transition-state theory on HSE06-D3(BJ)//r²SCAN+rVV10 predicts that the reaction O-[C3H9Si]* + InCp → O-In* + [C3H9Si]C5H5 (InCp = (cyclopentadienyl)indium) at a full inhibitor layer of (dimethylamino)trimethylsilane (bound by SiMe3(NMe2) + H* → SiC3H9* + C2H7N; 2.7 per nm²), less one molecule per cell, on amorphous Al2O3 with 7.2 OH per nm² (1.11 nm² cell, gas at 10 Pa) (remark: not checked against measurements; one patch of a glass that a learned potential made; the slab has a lower form; with estimated vibrations) has a log10 k_fwd (k_fwd in s⁻¹, adsorbed reactant) at 250 °C of -10.8.
optB88-vdW//r²SCAN+rVV10 gives the reaction CoCp(CO)2 → Co(C5H5)(CO)* + CO* (CoCp(CO)2 = dicarbonyl(cyclopentadienyl)cobalt) at a full inhibitor layer of aniline (bound by aniline → C6H6N* + ½ H2; 2.0 per nm²) on pristine Co(0001) (1.47 nm² periodic slab model) (remark: not checked against measurements; the inhibitors move aside, over an unknown barrier) an E(adsorbed products) − E(separated reactants) of -2.73 eV.